First-principles data

Sn_In-H complex near the a-HfO2/a-In2O3 interface, 6.6 Å into the amorphous In2O3 from interface 1; HSE06 (remark: one site in one model; shallow levels aren't counted); stable charge across the gap of amorphous In2O3: 2 e